Computed values

Within r2SCAN+rVV10, Cu2 In3 (space group No. 12) (remark: doubtful: it includes the strain energy of another functional's geometry) is found to have a ΔEf of 0.1 eV atom⁻¹.
LiLaV2O7 (space group I-4m2) (+3% uniaxial strain along [110]) was studied in PBEsol+U, where its orientationally averaged effective hole mass (harmonic average) equals 1.440 m_0, its strain energy per atom equals 6.469 meV/atom and its uniaxial stress (tension positive) equals 5.987 GPa.
Within PBEsol, La1 O8 Ta2 Y1 (space group No. 3) (-0.8% uniaxial strain along [001]) is found to have an average volume per atom of 13 Å³/atom.
Cd2 Se1 Te1 (space group No. 156) (-1.6% biaxial strain in the (0001) plane) was studied in PBE+D3, where its strain energy per atom equals 3.693 meV/atom and its ⟨σ∥⟩ (tension positive) equals -1.159 GPa.
A sheet of HfSnSSe3 was studied in LDA, where its near-Fermi-level density of states (DOS, window half-width ≈ 0.2 eV) equals 0.211 states/eV per atom.
Within PBE+rVV10L, ilmenite FeTiO3 (space group R-3) (remark: doubtful: it includes the strain energy of another functional's geometry) is found to have a ΔEf of -2.3 eV atom⁻¹. When FeTiO3 (R-3) is measured, the formation enthalpy is -1231.9 kJ/mol (ilmenite, 298.15 K).
Ga1 Ta1 (space group No. 123) was studied in optB88-vdW, where its average volume per atom equals 17 Å³/atom.
Cu2 In1 O4 Sc1 (space group No. 12) was studied in PBEsol, where its electron effective mass m* equals 0.51 m_0.
Within PBE+D3(BJ), CsRbPb2Br6 (space group P4/mmm) is found to have an orientationally averaged effective hole mass (harmonic average) of 0.141 m_0.
NbTi3Si2Ge2 (space group Pmm2) (+1.6% biaxial strain in the (001) plane, other dimensions held) was studied in PET-MAD-S 1.6 (machine-learned potential), where its strain energy per atom equals 7.947 meV/atom and its ⟨σ∥⟩ (tension positive) equals 4.934 GPa.
zinc blende indium arsenide (space group No. 216) (+2.4% biaxial strain in the (111) plane, other dimensions held) was studied in PBEsol+D3(BJ), where its minimum optical phonon frequency ω_min at the Γ point (imaginary modes negative) equals 205.6 cm⁻¹.
Within rigid-ion Morse (force field), Mg1 O6 Zn5 (space group No. 156) (+2% biaxial strain in the (0001) plane) is found to have an average volume per atom of 12 Å³/atom.
Within PBEsol, Ge3Si (space group P3m1) (-0.75% biaxial strain in the (0001) plane) (remark: without LO-TO splitting) is found to have a highest optical phonon frequency at Γ of 403 cm⁻¹.
Co1 Fe1 Ni1 Pt1 (space group No. 47) was studied in LDA, where its near-Fermi-level density of states (DOS, window half-width ≈ 0.2 eV) equals 0.794 states/eV per atom, its ⟨vF⟩ equals 3.485 10⁵ m/s, its spin polarisation near the Fermi level equals -33.73 % and its largest atomic spin magnetic moment equals 2.737 μB.
tetragonal PbTiO3 (space group P4mm) (+1.6% biaxial strain in the (110) plane) was studied in PET-MAD-S 1.6 (machine-learned potential), where its strain energy per atom equals 3.629 meV/atom and its ⟨σ∥⟩ (tension positive) equals 2.698 GPa.
Hg2 Se1 Te1 (space group No. 123) was studied in AM05, where its average volume per atom equals 25 Å³/atom.